Relaxed structures from a DFT study of Ga on Al's site next to N on O's site in Al2O3 (C2/m); on the Al site with 4 O at a mean 1.77 Å and the O site with 3 Al at a mean 1.79 Å

They can include metastable forms, forms that only their symmetry keeps from distorting, and reference structures, such as a clean host or a free molecule. Many lattices were held, and may come from another functional. Learned potentials proposed many of the starting structures, and made any amorphous part.

A supercell with the defect (75 Al, 1 Ga, 1 N and 113 O atoms, net moment 1 μB), relaxed in HSE06:
190
Lattice="1.3533 11.64 -5.4554 -10.4556 5.82 -5.4297 3.1978 7.275 10.8979" pbc="T T T"
Al -8.43 14.549 -9.272
Al -8.437 17.462 -9.27
O -8.037 11.639 -7.561
O -8.033 14.551 -7.564
O -8.034 17.463 -7.563
Al -5.226 13.125 -7.061
Al -5.219 16.018 -7.057
O -4.246 11.716 -6.763
O -4.279 14.57 -6.773
Al -8.36 10.188 -6.422
Al -8.345 13.096 -6.426
Al -2.436 14.557 -6.446
Al -8.342 16.007 -6.428
O -6.568 10.201 -5.754
O -0.594 11.648 -5.812
O -6.514 13.101 -5.807
O -6.51 16.01 -5.808
O -6.511 18.919 -5.806
O -8.513 8.723 -5.059
O -2.565 10.199 -5.07
O -8.514 11.656 -5.058
O -2.583 13.105 -5.076
O -8.498 14.556 -5.065
O -2.592 16.009 -5.085
Al -0.757 13.1 -4.452
Al -6.668 5.821 -4.443
Al -6.683 8.734 -4.439
Al -0.748 10.191 -4.443
Al -6.676 11.641 -4.432
Al -6.664 14.55 -4.444
Al -6.662 17.46 -4.443
Al -6.663 20.37 -4.44
O -4.809 8.732 -4.193
O 1.089 10.184 -4.127
O -4.825 11.637 -4.127
O 1.082 13.096 -4.127
O -4.822 14.548 -4.127
O -4.819 17.459 -4.127
Al -3.878 7.273 -3.851
Al -3.878 10.189 -3.849
Al -3.887 13.093 -3.84
Al -3.886 16.003 -3.839
O -6.975 4.369 -3.309
O -6.967 7.28 -3.305
O -1.057 8.728 -3.317
O -6.977 10.181 -3.292
O -1.06 11.645 -3.313
O -6.974 13.097 -3.305
O -1.064 14.555 -3.317
O -6.97 16.005 -3.308
O -6.966 18.913 -3.309
O -6.965 21.826 -3.306
O -3.48 4.372 -2.129
O -3.49 7.283 -2.14
O -3.49 10.182 -2.138
O -3.485 13.092 -2.132
O -3.484 16 -2.133
O -3.481 18.914 -2.135
Al -0.663 5.821 -1.608
Al -6.571 7.281 -1.598
Al -0.661 8.731 -1.611
Al -6.571 10.187 -1.59
Al -0.66 11.642 -1.608
Al -6.573 13.095 -1.599
Al -0.664 14.55 -1.611
Al -6.569 16.003 -1.601
Al -0.665 17.456 -1.619
Al -6.57 18.912 -1.601
Al -6.555 21.825 -1.603
O 0.265 4.363 -1.317
O -5.634 5.828 -1.315
O 0.27 7.276 -1.32
O -5.632 8.733 -1.318
O 0.272 10.187 -1.32
O -5.636 11.641 -1.311
O 0.271 13.097 -1.317
O -5.637 14.547 -1.315
O 0.267 16.004 -1.308
O -5.633 17.457 -1.318
O -5.632 20.366 -1.316
Al -3.792 5.826 -0.997
Al -3.792 8.732 -0.996
Al -3.794 11.639 -0.997
Al 2.112 13.097 -0.996
Al -3.796 14.547 -0.995
Al -3.792 17.458 -1
Al -3.794 20.366 -0.995
O -1.956 2.919 -0.361
O -1.96 5.827 -0.367
O -1.959 8.732 -0.369
O -1.959 11.638 -0.368
O -1.957 14.548 -0.367
O -1.96 17.456 -0.381
O -7.864 10.185 -0.346
O -7.863 13.091 -0.349
O -3.946 7.276 0.366
O -3.946 10.183 0.366
O 1.958 11.643 0.365
O -3.946 13.088 0.367
O 1.956 14.553 0.369
O -3.951 15.995 0.361
O -3.949 18.923 0.356
O -3.946 21.825 0.371
Al -2.114 4.367 0.996
Al -2.115 7.275 0.994
Al -2.114 10.181 0.993
Al -8.014 11.64 1.015
Al -2.114 13.086 0.991
Al -2.123 15.998 0.982
Al -2.113 18.928 0.977
O -0.275 4.37 1.329
O -0.276 7.282 1.327
O -6.171 8.731 1.329
O -0.271 10.186 1.324
O -6.17 11.639 1.335
O -0.272 13.096 1.329
O -6.167 14.548 1.337
O -6.162 17.456 1.337
O -0.272 18.915 1.329
O -6.163 20.366 1.34
O -0.283 16.006 1.369
Al 0.656 2.913 1.62
Al 0.656 5.826 1.619
Al -5.238 7.274 1.616
Al 0.666 8.732 1.613
Al -5.234 10.184 1.62
Al 0.666 11.64 1.615
Al -5.233 13.093 1.623
Al 0.669 14.547 1.624
Al -5.229 16.002 1.628
Al 0.669 17.463 1.62
Al -5.225 18.91 1.625
O -2.421 5.821 2.131
O -2.427 8.728 2.131
O -2.428 11.631 2.131
O -2.441 14.537 2.122
O -2.472 17.472 2.068
O -2.43 20.376 2.128
O 1.062 2.912 3.325
O 1.064 5.819 3.324
O 1.072 8.726 3.319
O -4.837 10.184 3.328
O 1.075 11.632 3.32
O -4.833 13.095 3.332
O 1.114 14.533 3.319
O -4.837 16.005 3.34
O 1.102 17.47 3.32
O 1.093 20.384 3.317
Al -2.019 8.718 3.836
Al -2.021 11.61 3.838
Al -2.072 14.48 3.835
Ga -2.039 17.477 3.838
O -1.083 7.269 4.132
O -1.079 10.166 4.129
O -6.984 11.643 4.143
O -1.086 13.057 4.123
O -6.992 14.55 4.144
N -1.043 15.949 4.168
Al 0.758 4.365 4.462
Al 0.759 7.274 4.459
Al 0.764 10.18 4.457
Al -5.145 11.639 4.468
Al 0.763 13.089 4.458
Al -5.159 14.549 4.474
Al 0.832 16.001 4.465
Al 0.777 18.926 4.456
O -3.31 8.728 5.085
O 2.597 10.179 5.08
O -3.313 11.632 5.089
O 2.605 13.082 5.085
O -3.337 14.532 5.101
O 2.619 16.004 5.087
O 0.603 5.817 5.823
O 0.607 8.726 5.819
O 0.609 11.633 5.818
O -5.306 13.089 5.833
O 0.637 14.528 5.831
Al 2.444 8.729 6.443
Al 2.449 11.637 6.442
Al -3.467 10.189 6.451
Al 2.454 14.538 6.455
O -1.624 10.185 6.777
O -1.623 13.096 6.77
Al -0.685 8.731 7.07
Al -0.687 11.64 7.062
O 2.136 7.275 7.577
O 2.138 10.184 7.577
O 2.143 13.087 7.584
Al 2.532 7.275 9.285
Al 2.528 10.184 9.285
